First-principles data

| Compound | Symmetry | Theory | Remark | Highest-frequency Γ mode without LO–TO splitting [1/cm] |
|---|---|---|---|---|
| tetragonal Sn1 Sr1 Te2 | P4/mmm | r2SCAN+rVV10 | has imaginary modes; without LO-TO splitting | 150 |